First-principles data

At the r2SCAN meta-GGA level, Ti4Mo3Zn intermetallic [#47] shows a reflectivity for light of wavelength 450 nm of 55 %, a reflectivity for light of wavelength 550 nm of 59 %, a reflectivity for light of wavelength 633 nm of 59 % and a reflectivity for light of wavelength 650 nm of 59 %.
According to HSE06 hybrid DFT, Co5RhTe12 [C2/m] has a calculated bandgap of 0.0 eV.
At the r2SCAN meta-GGA level, Mn2ZnC (manganese zinc carbide) [#166] shows a cell volume per atom of 11 A^3/atom.
According to HSE06 hybrid DFT, Ba2Bi intermetallic [#129] has a calculated bandgap of 0.4 eV.
According to r2SCAN+rVV10, K2BaUTe4 (potassium barium uranium telluride) [#10] has a net magnetization of 0.0 μB per atom.
At the r2SCAN+U level, Li3Fe3CrO8 (lithium iron chromium oxide) [#12] shows a hole effective mass along b of 0.92 m_0, a hole effective mass mh* at 3° from [100] of 1.7 m_0 and an effective mass of holes at 3° to the ab-plane normal of 7.8 m_0.
At the r2SCAN meta-GGA level, SrAgZn2Sn intermetallic [#44] (remark: metallic, and in good metals electrons carry most of the heat) shows a κe (Wiedemann–Franz, 300 K) of 30 W/m·K, a B/G ratio of 3.03, a vl of 3.55 km s⁻¹, a shear wave velocity of 1.70 km s⁻¹, an average sound velocity of 1.91 km s⁻¹, a Debye temperature of 201 K and a κL,min of 0.48 W/m·K.
According to HSE06 hybrid DFT, CaPd2F8 (calcium palladium fluoride) [#12] has a largest magnitude of the magnetisation integrated over one Pd-centred atomic sphere of 0.61 Bohr magnetons.
At the r2SCAN meta-GGA level, Y2ScAg3 intermetallic [#123] shows a Drude plasma frequency of 4.78 eV, a root-mean-square Fermi velocity of 5.68 ×10⁵ m/s, a figure of merit ρ0λ of 12.6 ×10⁻¹⁶ Ω m², an ωp,min of 4.39 eV, a maximum Drude plasma frequency of 4.96 eV and a ρλ along the most favorable axis of 11.6 ×10⁻¹⁶ Ω m².
According to r2SCAN meta-GGA, La3AgC (lanthanum silver carbide) [#12] has a shear modulus G of 15.7 GPa, an elastic modulus of 41.7 GPa, a Poisson's ratio σ of 0.33, a mass density of 6.44 g/cm³, a B of 39.7 GPa and an elastic anisotropy index Aᵁ of 0.79.
At the r2SCAN meta-GGA level, Cr2Ni9Ge (chromium nickel germanide) [#123] shows a saturation magnetisation μ_0M_s of 0.48 T and a P(EF) of 22 %.
According to r2SCAN meta-GGA, ErPaV2O8 [I-4] has a net magnetic moment excluding 4f moments of 2 μB per formula unit and a μ₀M (excl. 4f moments) of 0.17 T.